Simulation summary

* silicon, hydrogen–hydrogen complex (H_{i}–H_{i}), charge 0, nearly D2d symmetry, local vibrational mode: the 3rd highest of 4, mainly a rattling of the whole H2 molecule: HSE06 at r2SCAN's lattice vibrational wavenumber in the harmonic approximation using a cell with 64 sites and a single k point 776 cm-1
* α-Al2O3(0001) (hydroxylated, bridging OH: 15.3 nm⁻²), band of the symmetric Mo-F stretch of F bonded to Mo (mixed with the Al-O stretch of OH bonded to two Al; bend of OH bonded to two Al; one mode per cell) at the reacting site after the step O-H* + MoF6 → O-MoF5* + HF, 1.4 nm² cell: r2SCAN+rVV10 (remark: such values missed their lab check in r2SCAN+rVV10; the product may have lower forms) harmonic wavenumber 693 cm-1
* gaseous MnCl3⁺, sextet, rearranged, cation of: manganese trichloride: ωB97X-D3(BJ) harmonic frequency ω_1 (of 6 modes, lowest first) 27 cm-1, harmonic frequency ω_2 (of 6 modes, lowest first) 43 cm-1, harmonic frequency ω_3 (of 6 modes, lowest first) 109 cm-1, harmonic frequency ω_4 (of 6 modes, lowest first) 183 cm-1, harmonic frequency ω_5 (of 6 modes, lowest first) 487 cm-1, harmonic frequency ω_6 (of 6 modes, lowest first) 570 cm-1
* gaseous SeCl(SH)⁻, doublet, anion of: chloro(sulfanyl)selenium: ωB97X-D3(BJ) harmonic frequency ω_1 (of 6 modes, lowest first) 60 cm-1, harmonic frequency ω_2 (of 6 modes, lowest first) 154 cm-1, harmonic frequency ω_3 (of 6 modes, lowest first) 263 cm-1, harmonic frequency ω_4 (of 6 modes, lowest first) 360 cm-1, harmonic frequency ω_5 (of 6 modes, lowest first) 775 cm-1, harmonic frequency ω_6 (of 6 modes, lowest first) 2710 cm-1
* amorphous SiO2 with 4.1 OH per nm², band of the bend of OH bonded to Mo and Si (one mode per cell) at the reacting site before the step O-H* + O-MoCl4* → (O)2MoCl3* + HCl (earlier: MoCl5 binds at O-H and loses Cl as HCl), 1.5 nm² cell: GGA-PBEsol (remark: such values missed their lab check in r2SCAN+rVV10; one small patch, and a learned potential made the glass) harmonic wavenumber 1261 cm-1
* clean Co(0001), gain peak (mostly the antisymmetric deformation of CH3 bonded to C) in the infrared difference spectrum (after less before, reacting groups only, field normal to the surface, 20 cm-1 line width) of the step EtSH → SEt* + H* (EtSH dissociates at a bond to H), 0.8 nm² cell: r2SCAN+rVV10 (remark: such values missed their lab check in r2SCAN+rVV10; the product may have lower forms) harmonic wavenumber 1468 cm-1
* clean Cu(111), band of the N-H stretch of NH bonded to C and two Cu (one mode per cell) at the reacting site after the step aniline → NHPh* + H* (aniline dissociates at a bond to H), 0.9 nm² cell: rev-vdW-DF2 (remark: such values missed their lab check in r2SCAN+rVV10; the product may have lower forms) harmonic wavenumber 3353 cm-1
* gallium nitride, arsenic–hydrogen complex (As_{N}–H_{i}), charge -1, Cs symmetry, local vibrational mode: the 3rd highest of 3: r²SCAN harmonic wavenumber 1212 cm-1, harmonic frequency with the defect's H replaced by D 897 cm-1
* hafnium silicate (I41/amd), substitutional aluminum on the silicon site (Al_{Si}), charge -1, D2d symmetry, local vibrational mode: the only one, 2-fold degenerate, in a phonon gap: HSE06 at r2SCAN's lattice (remark: its lab check passed, but had no case like this) harmonic wavenumber 823 cm-1
* β-Si3N4(0001) with 6.0 NH2 and 6.0 NH per nm², band of the antisymmetric Mo-F stretch of F bonded to Mo (2 modes per cell) at the reacting site after the step N-MoF5* + N2H4 → N-MoF4(NHNH2)* + HF (earlier: MoF6 binds at N-H and loses F as HF; one surface proton had also moved), 1.5 nm² cell: r2SCAN+rVV10 (remark: such values missed their lab check in r2SCAN+rVV10; the product may have lower forms; less sure, as it couples to atoms that were held) ω_harm (intensity-weighted mean) 498 cm-1, harmonic band position after H → D exchange 489 cm-1
* gallium arsenide, nitrogen–hydrogen complex (N_{As}–H_{i}), charge +1, C3v symmetry, local vibrational mode: the 3rd highest of 4, 2-fold degenerate: r²SCAN harmonic wavenumber 429 cm-1, vibrational wavenumber in the harmonic approximation using a cell with 64 sites and a single k point 430 cm-1, harmonic frequency with the defect's H replaced by D 412 cm-1, harmonic LVM frequency (defect nitrogen as ¹⁵N instead of ¹⁴N) 417 cm-1
* gaseous CCl2I, name: dichloroiodomethyl radical: ωB97X-D3(BJ) harmonic frequency ω_1 (of 6 modes, lowest first) 196 cm-1, harmonic frequency ω_2 (of 6 modes, lowest first) 209 cm-1, harmonic frequency ω_3 (of 6 modes, lowest first) 239 cm-1, harmonic frequency ω_4 (of 6 modes, lowest first) 412 cm-1, harmonic frequency ω_5 (of 6 modes, lowest first) 877 cm-1, harmonic frequency ω_6 (of 6 modes, lowest first) 937 cm-1
* aluminum arsenide, hydrogen interstitial (H_{i}), charge -1, C2v symmetry, local vibrational mode: the highest of 4: HSE06 at r2SCAN's lattice (remark: the cell may be too small) vibrational wavenumber in the harmonic approximation using a cell with 64 sites and a single k point 1096 cm-1
* gaseous MoOS⁻, quartet, anion of: oxosulfidomolybdenum: ωB97X-D3(BJ) harmonic frequency ω_1 (of 3 modes, lowest first) 180 cm-1, harmonic frequency ω_2 (of 3 modes, lowest first) 502 cm-1, harmonic frequency ω_3 (of 3 modes, lowest first) 950 cm-1
* otherwise H-terminated Ge(110), band of the Ge-H stretch of GeH bonded to three Ge (2 modes per cell) at the reacting site after the step PH3(g) → PH2* + H* (at two bonded surface atoms (bare Ge and bare Ge)), 1.4 nm² cell: GGA-PBEsol (remark: the product may have lower forms) ω_harm (intensity-weighted mean) 1986 cm-1
* zinc-blende Si0.5Ge0.5, hydrogen–oxygen complex (H_{i}–O_{i}), an ordered alloy, charge -1, Cs symmetry, local vibrational mode: the 8th highest of 8, mostly of atoms other than the defect's H and O, in a phonon gap: r²SCAN (remark: its lab check passed, but had no case like this) harmonic wavenumber 254 cm-1, ¹⁸O-labelled mode wavenumber in the harmonic approximation (label replacing the ¹⁶O of the defect) 253 cm-1
* monoclinic hafnium oxide (P21/c), substitutional boron on the hafnium site (B_{Hf}), charge -1, C1 symmetry, local vibrational mode: the highest of 3: RPBE at r2SCAN's lattice (remark: its lab check passed, but had no case like this) harmonic wavenumber 1278 cm-1
* gaseous InCl2Br⁺, doublet, cation of: bromodichloroindium: ωB97X-D3(BJ) harmonic frequency ω_1 (of 6 modes, lowest first) 54 cm-1, harmonic frequency ω_2 (of 6 modes, lowest first) 81 cm-1, harmonic frequency ω_3 (of 6 modes, lowest first) 143 cm-1, harmonic frequency ω_4 (of 6 modes, lowest first) 187 cm-1, harmonic frequency ω_5 (of 6 modes, lowest first) 357 cm-1, harmonic frequency ω_6 (of 6 modes, lowest first) 472 cm-1
* gaseous GeHFCl⁺, singlet, cation of: chlorofluorogermyl radical: ωB97X-D3(BJ) harmonic frequency ω_1 (of 6 modes, lowest first) 204 cm-1, harmonic frequency ω_2 (of 6 modes, lowest first) 496 cm-1, harmonic frequency ω_3 (of 6 modes, lowest first) 544 cm-1, harmonic frequency ω_4 (of 6 modes, lowest first) 680 cm-1, harmonic frequency ω_5 (of 6 modes, lowest first) 834 cm-1, harmonic frequency ω_6 (of 6 modes, lowest first) 2282 cm-1
* amorphous InGaZnO4 surface with 6.9 OH groups per nm², band of the O-H stretch of hydrogen-bonded OH bonded to In and Zn (one mode per cell), 1.2 nm² cell: r2SCAN+rVV10 (remark: such values missed their lab check in r2SCAN+rVV10; one small patch, and a learned potential made the glass) harmonic wavenumber 3684 cm-1, harmonic band position after H → D exchange 2683 cm-1
* AlN(10-10) slab with a single H adsorbed on every top-layer N and a single NH2 on every top-layer Al, band of the antisymmetric deformation of CH3 bonded to N (12 modes per cell) at the reacting site after the step N-H* + Hf(NMe2)4 → N-Hf(NMe2)3* + HNMe2, 0.9 nm² cell: GGA-PBEsol (remark: the product may have lower forms) ω_harm (intensity-weighted mean) 1408 cm-1
* gaseous PtS2, name: platinum disulfide: ωB97X-D3(BJ) harmonic frequency ω_1 (of 3 modes, lowest first) 49 cm-1, harmonic frequency ω_2 (of 3 modes, lowest first) 468 cm-1, harmonic frequency ω_3 (of 3 modes, lowest first) 494 cm-1
* zinc oxide, nitrogen–vacancy complex (N_{O}–v_{O}), charge -1, Cs symmetry, local vibrational mode: the 2nd highest of 3, mainly a stretch of Zn-N: HSE06 at r2SCAN's lattice (remark: its lab check passed, but had no case like this) harmonic wavenumber 649 cm-1
* baddeleyite (zirconia), chlorine–hydrogen complex (Cl_{O}–H_{i}), charge +2, at a 3-fold site of O, C1 symmetry, local vibrational mode: the highest of 2, mainly a stretch of O-H: HSE06 at r2SCAN's lattice harmonic wavenumber 3620 cm-1